H₂O(a) → OH(a) + H(a) on the Ru(101̄5) surface with a preadsorbed oxygen density of 8.9 atoms/nm², lateral cell area: 1.35 nm²
functional: r2SCAN+rVV10//rev-vdW-DF2
remark: not checked against measurements; the layer rearranges into a higher form than its reference, and a lower one may exist; the search may have missed a lower arrangement of the layer
reaction energy (each species adsorbed separately): 0.40 eV

Si(111) capped by a monolayer of Cl, one on each topmost Si, etch step (*Si)3SiCl + HF(g) → (*Si)2SiClF + *SiH (HF breaking the Si-Si back bond), A = 1.15 nm² per surface cell
functional: HSE06-D3(BJ)//r2SCAN+rVV10
remark: not checked against measurements; other bonds change too
reaction energy (from the separated reactants to the product): 0.40 eV